{"compound": "Li4ThSe4", "space_group": "C2/m, no. 12", "method": "HSE06", "theoretical band-gap energy [eV]": 2.81}
{"compound": "Hf4CNS2", "space_group": "P-3m1, no. 164", "method": "r2SCAN", "unscreened Drude plasma energy [eV]": 4.52, "unscreened plasma energy (minimum over polarisation directions) [eV]": 3.20, "lowest bulk plasmon energy [eV]": 21.34, "plasmonic quality factor −ε1/ε2 at 633 nm": 0.15, "percentage of solar radiation absorbed by an opaque slab [%]": 43, "visible light transmittance of a 10 nm film [%]": 32}
{"compound": "Hf2Ir6B", "space_group": "Fm-3m, no. 225", "method": "r2SCAN", "number of electrons in occupied 5d states per Hf atom": 2.9, "hafnium 5d band centre (filled states only, Fermi level at zero) [eV]": -3.74, "number of electrons in occupied 5d states per Ir atom": 7.9, "iridium 5d band centre (filled states only, Fermi level at zero) [eV]": -3.67, "number of electrons in occupied 2p states per B atom": 2.6, "boron 2p band centre (filled states only, Fermi level at zero) [eV]": -6.11}
{"compound": "Yb2IrIn8", "space_group": "P4/mmm", "method": "r2SCAN", "R(450 nm) [%]": 68, "R(550 nm) [%]": 69, "R(633 nm) [%]": 68, "R(650 nm) [%]": 68}